Computed values

When monoclinic Ga6AlAs6Sb in Cm is calculated with PET-MAD-S 1.6 (machine-learned potential), the cell volume per atom is 23.7 A^3/atom.
We ran r2SCAN meta-GGA on tetragonal CaAg2O2 in I4_1/amd and found that its cell volume per atom is 15.3 A^3/atom.